Computed values

InAg3Li4S4 (space group P-43m, no. 215) / MACE-MPA-0 (machine-learned potential) / average volume per atom 20.0 Å³ per atom
germanium (Ge) (space group P43212, no. 96) / DFT (PBEsol) / lowest ω_opt(Γ) (< 0 if imaginary) 48.43 cm⁻¹
CuAu-I ordered In0.5Ga0.5As (space group P-4m2, no. 115) / PET-OMat-S (machine-learned potential) / bulk elastic modulus 52 GPa
ordered Cd0.5Zn0.5S (space group R3m, no. 160), uniaxial strain ε = -1.6% along [0001] / Stillinger-Weber (force field) / average volume per atom 22.0 Å³ per atom
TiBiAl2O6 (space group R3, no. 146) / CHGNet 0.3.0 (machine-learned potential) / bulk elastic modulus 106 GPa
CuMnF5 (space group P21/c) / PBE+U / largest atomic spin magnetic moment 3.930 Bohr magnetons
Sr2SnTiO6 (space group I4/m, no. 87) / DFT (PBEsol) / average volume per atom 12.5 Å³ per atom
Sc2AlRuO6 (space group R3, no. 146) / DFT (PBEsol) / calculated energy band gap 0.00 eV
Al6PAs5 (space group P3m1) / DFT (PBE) / formation energy from the elements -0.50 eV/atom
ScIn2GaO6 (space group R3), -1% uniaxial strain along [1-100] / DFT (LDA) / effective mass of electrons 0.29 m_0
ordered Hf0.5Ti0.5NF (space group P-4m2, no. 115) / TPSS / average volume per atom 10.7 Å³ per atom
niobium ditelluride (NbTe2), 2D sheet / DFT (PBE) / WF 5.02 eV